Simulation summary

r²SCAN gives CoNiGa2 in Fm-3m a D_calc of 8.94 g/cc, an energy relative to competing phases of 33 meV atom⁻¹, an energy of cohesion of 4.05 eV atom⁻¹ and a density of states at the Fermi level of 0.23 per eV per atom. r2SCAN+rVV10 gives NaZr5Te10 in P-1 a D_calc of 5.73 g/cc, an energy relative to competing phases of 5 meV atom⁻¹, an energy of cohesion of 4.58 eV atom⁻¹ and a density of states at the Fermi level of 0.36 per eV per atom. GGA-PBEsol predicts that LaIn2Bi in P4/mmm has a D_calc of 8.72 g/cc, an energy relative to competing phases of -7 meV atom⁻¹ and a density of states at the Fermi level of 0.52 per eV per atom. r²SCAN gives Rh4Pt5 in I4/mmm (no spin) a D_calc of 17.54 g/cc, an energy of cohesion of 5.59 eV atom⁻¹ and a density of states at the Fermi level of 1.715 per eV per atom. r²SCAN gives SrRu4Sb12 in Im-3 a D_calc of 7.92 g/cc, an energy relative to competing phases of -17 meV atom⁻¹, an energy of cohesion of 3.75 eV atom⁻¹ and a density of states at the Fermi level of 0.43 per eV per atom. r²SCAN predicts that B2 MnNi has a D_calc of 7.57 g/cc, an energy relative to competing phases of -65 meV atom⁻¹, an energy of cohesion of 4.23 eV atom⁻¹ and a density of states at the Fermi level of 0.51 per eV per atom. r2SCAN+rVV10 gives Ba2Ca3Mg2 in I4/mmm a D_calc of 2.51 g/cc, an energy relative to competing phases of 25 meV atom⁻¹, an energy of cohesion of 2.14 eV atom⁻¹ and a density of states at the Fermi level of 0.87 per eV per atom. r²SCAN gives ZrOsSi in P-62m (spin-paired calculation) a D_calc of 10.76 g/cc, an energy of cohesion of 7.06 eV atom⁻¹ and a density of states at the Fermi level of 0.444 per eV per atom. r²SCAN gives hcp Ag in P63/mmc a D_calc of 10.33 g/cc, an energy relative to competing phases of 5 meV atom⁻¹, an energy of cohesion of 2.86 eV atom⁻¹ and a density of states at the Fermi level of 0.28 per eV per atom. Measurements on Ag (fcc, Fm-3m) find a cohesive energy of 2.95 eV per atom. Measurements on Ag (phase not stated) find a density of 10.5 g/cm³ (293 K, cubic). r²SCAN predicts that LuFe6Sn6 in P6/mmm has a D_calc of 9.01 g/cc, an energy relative to competing phases of 59 meV atom⁻¹, an energy of cohesion of 4.05 eV atom⁻¹ and a density of states at the Fermi level of 0.42 per eV per atom. r²SCAN gives CoTeO3 in Pnma a D_calc of 6.50 g/cc, an energy relative to competing phases of 82 meV atom⁻¹ and an energy of cohesion of 4.19 eV atom⁻¹. r²SCAN gives W5Mo3 in P4/mmm a D_calc of 15.85 g/cc, an energy relative to competing phases of 4 meV atom⁻¹, an energy of cohesion of 7.09 eV atom⁻¹ and a density of states at the Fermi level of 0.45 per eV per atom. r²SCAN predicts that InGa7N8 in Cm has a D_calc of 6.26 g/cc, an energy relative to competing phases of 30 meV atom⁻¹ and an energy of cohesion of 4.34 eV atom⁻¹. r²SCAN predicts that Ti10Ga3Sb3 in Fmm2 has a D_calc of 6.32 g/cc, an energy relative to competing phases of 3 meV atom⁻¹, an energy of cohesion of 4.52 eV atom⁻¹ and a density of states at the Fermi level of 0.58 per eV per atom. r2SCAN+rVV10 predicts that triclinic BiTaO4 has a D_calc of 9.37 g/cc, an energy relative to competing phases of 6 meV atom⁻¹ and an energy of cohesion of 6.18 eV atom⁻¹. As measured, BiTaO4 (phase not stated) has a density of 9.149 g/cm³ (from XRD lattice parameters). r2SCAN+rVV10 gives Ga2GeTe in I-42d a D_calc of 5.38 g/cc, an energy relative to competing phases of -15 meV atom⁻¹ and an energy of cohesion of 3.37 eV atom⁻¹.